DFT results

HSE06@PBE predicts that Mg4SnZnO6 (P2/m, monoclinic) has a calculated lowest direct bandgap of 1.934 eV.

PBE+D3(BJ) gives Al2Ga6Te3Se3S2 (Pm, monoclinic) (under 4.5 GPa pressure) a hole eff. mass (directional harmonic avg.) of 0.249 mₑ.